First-principles data

Compound & Case & Functional & Remark & Result \\
\hline
amorphous In-Ga oxide (In:Ga = 3:1) & O atom (bonded to 3 In; to 4 In without the defect; 3.28 Å from the defect) at an O vacancy (charge +2; the missing O was bonded to 4 In; nearest metals In at 2.0 Å, In at 2.2 Å, In at 2.3 Å, In at 3.0 Å and Ga at 3.2 Å) & LAK on r2SCAN geometries & such values missed their lab check; a learned potential made the glass & quadrupole coupling C_Q of ¹⁷O 3.77 MHz \\
a-SiO$_2$ with an OH site density of 4.1 sites/nm² & reaction [C11H19O2]* + RuO4 → [C11H19O2]O2RuO2* at a full inhibitor layer of 2,2,6,6-tetramethyl-3,5-heptanedione (enol) (bound by Hthd + OH* → C11H19O2* + H2O; 1.4 per nm²), less one molecule per cell,, 1.45 nm² slab cell, gas phase at 10 Pa & transition-state theory on optB88-vdW//r2SCAN+rVV10 & not checked against measurements; an unconfirmed saddle; one patch of a glass that a learned potential made; other bonds change too; the slab has a lower form; with estimated vibrations & log10 of the reverse rate constant in s⁻¹ (250 °C) 2.7 \\
decomposition of adsorbed Ir(CH$_2$CHCH$_2$)$_3$ to adsorbed Ir(CH$_2$CHCH$_2$)$_2$ and adsorbed CH$_2$CHCH$_2$ on the Ir(111) surface & - & optB88-vdW//rev-vdW-DF2 & this method puts whole depositions too far uphill & reaction energy (each species adsorbed separately) -3.04 eV \\
Al_Zr–V_O complex at the 180° (100) domain wall in orthorhombic Pca2_1 ZrO$_2$ & with the tetragonal pattern reversed and the polar layers in register, charge +1, defect at (0, 0, 0) and (0.25, -0.25, 0.25) of the non-polar parent's cell, 3-fold O site, one defect per 51 Å² of wall & r2SCAN+rVV10 & not checked against measurements; the defect changes its form as the wall passes; uncorrected for its images' field, which can attract the wall & size of its energy difference between the two domains 0.012 eV \\
amorphous oxide with a metal composition of In:Ga:Zn = 5:1:6 & O atom (neighbours Ga at 1.86 Å (which has 4 O), Zn at 1.99 Å (4 O), Zn at 1.99 Å (4 O), In at 2.24 Å (6 O)), no defects, quench #3, broadening = 1 eV, energy calibrated to expt. ZnO peak & LAK with a full core hole on r2SCAN geometries & such values missed their lab check; a learned potential made the glass & onset of the O K-edge absorption (where the cross-section reaches 0.25 Mb) 532.08 eV; centroid of the O K-edge absorption (over 528 to 548 eV) 538.79 eV; peak energy of the O K-edge absorption (1st of 3 peaks) 533.6 eV; peak energy of the O K-edge absorption (2nd of 3 peaks) 537.3 eV; peak energy of the O K-edge absorption (3rd of 3 peaks) 544.1 eV \\
slab model of the orthorhombic Pca21 ZrO$_2$ (001) surface (free-standing, 6 cation layers) & polar direction [001], H$_2$O taken up on top and bottom (2 each per 27 Å² cell), faces identified by the polarization of the freshly cut slab & HSE06 on r2SCAN+rVV10 geometries & not checked against measurements & energy of the crystal that it was cut from relative to the bulk monoclinic (P21/c) phase 62.7 meV per cation \\
wurtzite GaN & Ti at the Ga position, spin state with total moment 0 μB for defect charge +1 and 1 μB for defect charge 0 & r²SCAN & one charge would lose its carrier to a band; from an extrapolated curve; such values missed their lab check & relaxation energy (charge 0, from the geometry of charge +1) 0.48 eV; Huang Rhys factor (charge 0, from the geometry of charge +1) 7.8 \\
a-InGaZnO$_4$ & O atom (bonded to 1 In and 2 Ga; 2.93 Å from the defect) at interstitial H (charge +1; as a hydroxyl; nearest metals In at 2.3 Å, Ga at 2.4 Å, In at 2.5 Å, Ga at 2.6 Å and Ga at 2.9 Å) & LAK on r2SCAN geometries & such values missed their lab check; a learned potential made the glass & quadrupole coupling C_Q of ¹⁷O 3.27 MHz \\